Calculated properties

Formula, Space group, Case, Functional, Remark, Result
HfSn3O8, Cmmm, "(010) surface, 3.4 Å film", r2SCAN, doubtful: it includes the strain energy of another functional's geometry, E_surf 2.01 J m⁻²
PtCuAl4, P4/mmm, -, PBE, -, average volume per atom 16.9 Å3/atom
LaRhSi3, I4mm, "(100) surface, 6.4 Å film", PBE, -, E_vac − E_F 3.88 eV
Hf2NiPtGe2, P-4m2, -, r2SCAN, -, ΔH_f -0.91 eV atom⁻¹
CdZn4S4Se, Imm2, "neutral Zn vacancy (V_Zn) (site 4 of 4), cell size N_atoms = 30", r2SCAN, "doubtful: the moment doesn't fit the electron count, so bands are partly filled on this k-mesh", cell spin magnetic moment 1.102 Bohr magnetons; highest spin magnetic moment among all atomic sites 0.183 Bohr magnetons
W2CoB2, Immm, -, PBE, -, electronic density of states near the Fermi level (within about 0.2 eV) 0.478 states/eV per atom
SrCuZnGe2, I-4m2, -, PET-OMat-S (machine-learned potential), -, incompressibility 61 GPa
ZB gallium arsenide, -, -, RPBE, -, calculated ε(lowest unoccupied) − ε(highest occupied) 0.199 eV
Ga3P2N, Cmc2_1, -, PBEsol, -, ΔH_f -0.38 eV atom⁻¹
BiSbIBr5, -, two-dimensional crystal, PBE, -, ΔH_f -0.77 eV atom⁻¹
WFeGa2Ge2, P-4m2, -, LDA, -, electronic density of states near the Fermi level (within about 0.4 eV) 0.698 states/eV per atom; near-E_F spin polarization -19.23 %; highest spin magnetic moment among all atomic sites 1.529 Bohr magnetons
BiIn2SbTe6, Cm, "two-dimensional crystal, 2 layers thick", PBE+D3(BJ), -, mean nearest-neighbour distance 2.977 Å; thickness between the outermost atoms 17.18 Å; average interlayer distance d 9.917 Å